Crystal	Case	Theory	Shortest nonbonded distance from P of the adsorbed species to O of the substrate surface [Å]	Largest P-H bond length change, adsorbed minus free molecule [Å]
PH3 adsorbed on bare α-quartz SiO2(0001), closed by siloxane bridges	coverage 0.70 per nm², intact	r2SCAN+rVV10	3.22	-0.002